DFT results

| Formula | Space group | Method | Result |
|---|---|---|---|
| Mg$_3$Au$_3$Ga$_8$ | Immm | r²SCAN | total DOS at the Fermi energy calculated with SOC 0.19 per eV per atom |
| Ti$_2$Ta$_8$Ru | C2/m | r²SCAN | heat of formation -0.08 eV atom⁻¹ |
| Ra2TeSe2 | I4/mmm | r2SCAN+rVV10 | number of electrons in occupied 5s states per Te atom 1.9; tellurium 5s band centre (filled states only, valence band top at zero) -10.14 eV; number of electrons in occupied 5p states per Te atom 4.6; tellurium 5p band centre (filled states only, valence band top at zero) -1.89 eV; number of electrons in occupied 4p states per Se atom 5.2; selenium 4p band centre (filled states only, valence band top at zero) -1.64 eV |
| Ta$_3$Mo$_{13}$ | Amm2 | r²SCAN | optical reflectivity R at 450 nm 59 %; optical reflectivity R at 550 nm 58 %; optical reflectivity R at 633 nm 59 %; optical reflectivity R at 650 nm 60 % |
| V$_4$Pt$_5$Zn | P4/mmm | r²SCAN | magnetization M 0.00 μ_B/atom |
| SrOsO$_3$ | C2/m | r²SCAN | energy above the convex hull 2 meV/atom; E$_{coh}$ 5.69 eV atom⁻¹; mass density 7.06 g/cm3; formation energy with SOC -2.004 eV atom⁻¹ |
| α-BiAsO$_4$ | - | GW (G₀W₀@r2SCAN) | calculated energy band gap 5.37 eV |
| CaMgRh | Imma | r²SCAN | calcium electric field gradient (V$_{zz}$) -0.15 ×10²¹ V/m²; asymmetry parameter of the electric field gradient at Ca 0.36; Ca NQCC (absolute value) 0.144 MHz; max. NQR freq. (Ca) 0.030 MHz; magnesium electric field gradient (V$_{zz}$) -2.58 ×10²¹ V/m²; asymmetry parameter of the electric field gradient at Mg 0.78 |
| LiTl$_3$F$_4$ | Pmn2$_1$ | r2SCAN shifted to the HSE06 gap | RI at 589 nm (along a) 2.03; index of refraction for b-polarized light (589 nm) 2.01; index of refraction for c-polarized light (589 nm) 2.01 |
| FrCeS$_2$ | P6$_3$/mmc | r2SCAN+rVV10 | valence band edge splitting ΔE$_v$ between spin channels 2.06 eV; opposite-spin conduction band edge above the CBM 0.13 eV |
| CuSn(SO$_4$)$_2$ | P$\bar{1}$ | r²SCAN | ratio of bulk modulus to shear modulus 2.14; longitudinal elastic wave velocity (v$_l$) 4.79 km s⁻¹; transverse speed of sound 2.57 km s⁻¹; mean sound velocity v$_m$ 2.87 km s⁻¹; Debye temperature T$_D$ 375 K; lower limit of lattice thermal conductivity 1.1 W/m·K |
| Fe$_5$CoGa$_2$ | Pbam | r²SCAN | average QTAIM charge of Fe 0.08 e; average QTAIM charge of Co -0.20 e; average QTAIM charge of Ga -0.10 e |
| Y$_3$CuGa$_2$Al$_3$ | P$\bar{6}$2m | r²SCAN | CIE L* 78; CIELAB a* (+ red, − green) 3; b* 0.00; C* 3 |
| C$_8$H$_6$Cl$_2$LiN$_2$O$_5$ | P$\bar{1}$ | r2SCAN+rVV10 | first-neighbor distance r(O–H) 0.97 Å; first-neighbor distance r(C–N) 1.16 Å; first-neighbor distance r(C–O) 1.23 Å; shortest C–C bond length 1.37 Å; first-neighbor distance r(C–Cl) 1.70 Å; first-neighbor distance r(Li–O) 1.87 Å |
| Eu$_2$H$_2$ICl | P4mm | r²SCAN | μ_0M_s 1.23 T |
| Cs$_2$TlYF$_6$ | Fm$\bar{3}$m | r²SCAN | electron band mass 0.85 mₑ |